Computed values

Compound, Case, Functional, Remark, Quadrupole coupling C_Q of ⁶⁷Zn [MHz]
"InGaZnO4 (amorphous, low density, 4.75 g/cm³)", "Zn atom (bonded to 4 O; 2.77 Å from the defect) at interstitial H (charge -1; as H on metal; nearest metals In at 1.8 Å, Ga at 2.7 Å, Zn at 2.8 Å, Ga at 3.1 Å and In at 3.3 Å)", HSE06 on r2SCAN geometries, such values missed their lab check; a learned potential made the glass; usually not the lowest form at this charge, 36.8